Computed values

Hf₂Ta₃Rh (R-3m, rhombohedral) was studied in DFT-PBEsol, where its bulk modulus B_0 equals 187 GPa.